Simulation summary

- IrCoNi₂Al₄ (I4mm): GGA-PBEsol (remark: without LO-TO splitting) maximum zone-center phonon frequency (no LO-TO splitting) 379 cm⁻¹
- TiTa₃C₂ (C2/m): PET-MAD-S 1.6 (machine-learned potential) (remark: without LO-TO splitting) maximum zone-center phonon frequency (no LO-TO splitting) 703 cm⁻¹
- Cs₂PdO₂ (Immm): GGA-PBEsol (remark: without LO-TO splitting) maximum zone-center phonon frequency (no LO-TO splitting) 483 cm⁻¹
- Ag₂HgSbTe₄ (I-42m): MACE-MPA-0 (machine-learned potential) (remark: without LO-TO splitting) maximum zone-center phonon frequency (no LO-TO splitting) 131 cm⁻¹
- MnRu (Pm-3m): r²SCAN (remark: without LO-TO splitting) maximum zone-center phonon frequency (no LO-TO splitting) 228 cm⁻¹
- Rb₂MgCaF₆ (Fm-3m): GGA-PBEsol (remark: without LO-TO splitting) maximum zone-center phonon frequency (no LO-TO splitting) 470 cm⁻¹
- Cu₈Sn₃ (C2/m): GGA-PBEsol (remark: without LO-TO splitting) maximum zone-center phonon frequency (no LO-TO splitting) 204 cm⁻¹
- Pd5Ni7 (Cmmm): EAM (force field) (remark: without LO-TO splitting) maximum zone-center phonon frequency (no LO-TO splitting) 263 cm⁻¹
- SrRh6Sn3P (P-6m2): PET-OMAD-S (machine-learned potential) (remark: without LO-TO splitting) maximum zone-center phonon frequency (no LO-TO splitting) 335 cm⁻¹
- WAg (Pm-3m): r²SCAN (remark: without LO-TO splitting) maximum zone-center phonon frequency (no LO-TO splitting) 160 cm⁻¹
- C₂₀H₈Cl₄N₂ (P2₁/c), at 4 GPa: r²SCAN+D3(BJ) (remark: without LO-TO splitting) maximum zone-center phonon frequency (no LO-TO splitting) 3268 cm⁻¹
- K₃AgH₄ (Imm2): PET-OMat-S (machine-learned potential) (remark: without LO-TO splitting) maximum zone-center phonon frequency (no LO-TO splitting) 1347 cm⁻¹